Formula & Space group & Method & Remark & Result \\
\hline
zirconium cobalt germanide (Zr3Co2Ge3) & Cmcm & r2SCAN & - & average Zr Bader charge 1.43 e; average Co Bader charge -0.51 e; average Ge Bader charge -1.09 e \\
CsCrP2Se5S2 & C2 & r2SCAN+rVV10 & - & energy above hull (E_hull) 0.0 meV per atom; E_coh per atom 3.45 eV/atom; density 3.89 g/cm³ \\
MgTeO4 & P2/c & HSE06 & - & calculated minimum direct energy gap 3.73 eV; calculated fundamental gap including spin–orbit effects 3.62 eV; calculated direct band gap with SOC 3.73 eV \\
Ba-Pd-Sn compound Ba3Pd4Sn4 & Immm & r2SCAN & metallic, and in good metals electrons carry most of the heat & K/G 3.24; longitudinal wave velocity 3.41 km s⁻¹; transverse sound velocity 1.60 km s⁻¹; Debye sound velocity vD 1.80 km s⁻¹; Debye temperature 177 K; κL,min 0.40 W/m·K \\
calcium cobalt fluoride (CaCoF4) & Cmmm & r2SCAN+U & - & cell volume per atom 13.7 Å^3/atom \\
TbAl4 & Imma & r2SCAN & - & distance between nearest aluminum atoms 2.62 angstrom; first-neighbor distance r(Tb–Al) 3.07 angstrom \\
La4P3Te & P6_3/mmc & r2SCAN+rVV10 & - & centre of gravity of the occupied Te 5s states with respect to the Fermi energy -11.69 eV; per-atom electron population of the occupied Te(5p) states 4.5; centre of gravity of the occupied Te 5p states with respect to the Fermi energy -3.35 eV \\
Ta-Rh-In compound Ta3Rh4In & Pmma & r2SCAN & - & intensity reflection coefficient at 450 nm 51 %; intensity reflection coefficient at 550 nm 54 %; intensity reflection coefficient at 633 nm 57 %; intensity reflection coefficient at 650 nm 57 % \\